TiSnS2Se2 [C2/m] by PBE+D3(BJ) => average interlayer spacing 5.745 Å
ordered Bi2S1.5Te1.5 [Cm] by PBE+D3(BJ) => average interlayer spacing 9.601 Å
Bi3SbTe6 [Pm] by PBE+D3(BJ) => average interlayer spacing 10.07 Å
HfVS4 [P2/c] by PBE+D3(BJ) => average interlayer spacing 5.622 Å